Calculated properties

When a Si dangling bond (backed by three N) with Al in place of the Si near the interface of Si3N4 on the polar faces of Al0.25Ga0.75N (1.0 Å into the amorphous Si3N4 from interface 2, the N face, (000-1), of Al0.25Ga0.75N against Si3N4) is calculated with HISS (remark: one site in one model; shallow levels aren't counted), the sole stable charge state within the Al0.25Ga0.75N band gap is 0.00 e.